First-principles data

At the RPA@PBEsol level, IrCo in Pm-3m (remark: not the ground state; doubtful: it includes the strain energy of another functional's geometry) shows an E_f of 0.22 eV atom⁻¹. At the AM05 level, orthorhombic Hf2BAs in Cmcm (remark: doubtful: it includes the strain energy of another functional's geometry) shows an E_f of -0.79 eV atom⁻¹.